Computed values

| Crystal | Space group | System | Theory | Median MFP of heat-carrying phonons [nm] | Median group velocity of heat-carrying phonons [km s⁻¹] | κ-weighted median phonon relaxation time [ps] |
|---|---|---|---|---|---|---|
| HfZr2S6 | C2/m | at 300 K | r2SCAN+rVV10 | 94 | 3.2 | 37 |
| IrTe6Cl3 | R-3c | at 300 K | r2SCAN+rVV10 | 17 | 1.7 | 8.5 |
| CuCaAs | P63/mmc | at 300 K | r²SCAN | 24 | 2.7 | 7.6 |
| Nd2HfS5 | Pnma | at 300 K | r²SCAN | 40 | 2.4 | 15 |